Computed values

According to r²SCAN-L, Mo₃Si₄C₇ in R3m (remark: doubtful: it includes the strain energy of another functional's geometry) has an E_f of 0.09 eV atom⁻¹.
According to DFT (PBEsol), the Mo_Hf defect (next to 6 C) in HfZrCN in P3m1 (sublattice concentration 1/8) has a ΔE_sub of 1.40 eV.
According to HSE06 hybrid DFT, the Mn_Sb defect in SnSb₂Te₄ in R3̄m (sublattice concentration 1/8) (remark: doubtful: the moment doesn't fit the electron count, so bands are partly filled on this k-mesh) has a theoretical widest DOS gap near the Fermi level E_F of 0.642 eV, a theoretical energy of the lowest unoccupied state relative to the highest occupied state of 0.000 eV, a M_tot per cell of 4.75 μB and a highest spin moment of any atom of 4.635 μB.
At the rev-vdW-DF2 level, TlInZrBr₆ in R3 shows an E_f of -1.40 eV atom⁻¹.